Within PBEsol ΔSCF on r2SCAN+rVV10 geometries, a Ru atom (bonded to 8 C) of intact adsorbed RuCpEt(CO)2 on clean TiN(100) slab (coverage = 0.86/nm2) (remark: not checked against measurements; less sure for a transition metal in a compound) is found to have a core-level Ru 3d5/2 binding-energy shift (relative to Ru bonded to 8 C in gaseous RuCpEt(CO)2, after adding the adsorbate-free surface's work function) of -3.22 eV.
A Ru atom (in C7H9Ru; bonded to 5 C, and to 4 Ir of the surface) of the adsorbed product of the step Ru(EtCp)2 → Ru(EtCp)* + EtCp* on bare (111)-oriented iridium surface (coverage = 0.98/nm2) was studied in PBEsol ΔSCF on r2SCAN+rVV10 geometries (remark: not checked against measurements; the product may have lower forms; less sure for a transition metal in a compound), where its core-level Ru 3d5/2 binding-energy shift (relative to Ru bonded to 10 C in gaseous Ru(EtCp)2, after adding the adsorbate-free surface's work function) equals -0.13 eV.